Crystal; Space group; Method; Result
SnSeS; Pmn2_1, #31; r2SCAN+rVV10 shifted to the HSE06 gap; "refractive index extrapolated to infinite wavelength 2.84; ε∞ 8.06; n at 589 nm 3.22; double refraction at long wavelengths 0.092; birefringence at 589 nm 0.041; direct optical absorption onset E_onset at 1 μm⁻¹ 1.98 eV"
SrSO3; Pnma, #62; r2SCAN shifted to the HSE06 gap; "refractive index extrapolated to infinite wavelength 1.74; ε∞ 3.04; n at 589 nm 1.76; double refraction at long wavelengths 0.054; birefringence at 589 nm 0.057; Abbe value 54"